DFT results

Crystal & Space group & Theory & Result \\
\hline
InGaTe$_2$I$_2$ & P3m1 & r2SCAN+rVV10 & volume per atom 37.1 A^3/atom \\
Pd6Si2P & P-62m & r2SCAN & enthalpy of formation -0.61 eV atom⁻¹ \\